Simulation summary

With r2SCAN, we obtain for a Ga atom (bonded to 4 O; 2.52 Å from the defect) at interstitial H (charge -1; as a hydroxyl; nearest metals Ga at 2.3 Å, Ga at 2.5 Å, Zn at 2.8 Å, In at 2.9 Å and In at 3.0 Å) in InGaZnO<sub>4</sub> in the amorphous phase (remark: not checked against measurements; a learned potential made the glass; it may ionize in a larger cell; metals trap two of the electrons, and in HSE06 such forms are almost never as stable as charge +1; includes a lasting rearrangement of the glass; without the cell's charged background, about 0.2 eV higher per unit of positive charge; with the core hole its sign may differ) an initial-state Ga 1s core-level binding energy shift relative to the Ga average in the defect-free film of 0.05 eV and a defect-induced initial-state shift in the Ga 1s binding energy of the same atom of 0.42 eV.